Calculated properties

Compound	Symmetry	Theory	Result
In2Fr2As2O	C2/m, No. 12	HSE06	calculated minimum direct energy gap 1.47 eV; calculated band gap in the presence of spin-orbit coupling 1.35 eV; calculated minimum vertical band gap in the presence of SOC 1.35 eV
In5AuS8	F-43m, No. 216	GW (G0W0@HSE06)	calculated minimum direct energy gap 1.01 eV; renormalisation factor Z at the valence-band maximum 0.76; quasiparticle weight at the conduction band minimum 0.79; calculated band gap in the presence of spin-orbit coupling 0.85 eV; calculated minimum vertical band gap in the presence of SOC 0.99 eV
CsTaB2O6	Pmn21	HSE06	calculated minimum direct energy gap 5.27 eV; calculated band gap in the presence of spin-orbit coupling 4.93 eV; calculated minimum vertical band gap in the presence of SOC 5.22 eV
C15H13BrO5S	P-1, No. 2	HSE06	calculated minimum direct energy gap 3.43 eV; calculated band gap in the presence of spin-orbit coupling 3.39 eV
Cs4Li2BiSb	P-6m2	r2SCAN+rVV10	calculated minimum direct energy gap 0.81 eV; calculated band gap in the presence of spin-orbit coupling 0.44 eV
K2MnCrCl6	I4/m	HSE06	calculated minimum direct energy gap 3.15 eV
Cs2Rb3H5	C2/m	HSE06	calculated minimum direct energy gap 3.65 eV; calculated band gap in the presence of spin-orbit coupling 3.65 eV
Ag5LiF6	C2/m, No. 12	HSE06	calculated minimum direct energy gap 1.68 eV; calculated band gap in the presence of spin-orbit coupling 1.63 eV
PdLi3F6	R-3, No. 148	HSE06	calculated minimum direct energy gap 2.17 eV
Ni3Li3IO8	R-3m, No. 166	r2SCAN+U	calculated minimum direct energy gap 1.62 eV; calculated band gap in the presence of spin-orbit coupling 1.62 eV
AgY3O6	P-1, No. 2	HSE06	calculated minimum direct energy gap 2.62 eV; calculated band gap in the presence of spin-orbit coupling 2.47 eV
Al8Fe3Mg9Si12O48	P1, No. 1	HSE06	calculated minimum direct energy gap 4.13 eV
SrMnF4	I41/a	HSE06	calculated minimum direct energy gap 5.85 eV
AlSnSbO6	P-31c	HSE06	calculated minimum direct energy gap 3.58 eV; calculated band gap in the presence of spin-orbit coupling 3.57 eV; calculated minimum vertical band gap in the presence of SOC 3.59 eV
PtSrGeO5	C2/c, No. 15	HSE06	calculated minimum direct energy gap 1.82 eV; calculated band gap in the presence of spin-orbit coupling 1.91 eV; calculated minimum vertical band gap in the presence of SOC 1.95 eV
tetracalcium aluminoferrite	Pnma, No. 62	HSE06	calculated minimum direct energy gap 3.72 eV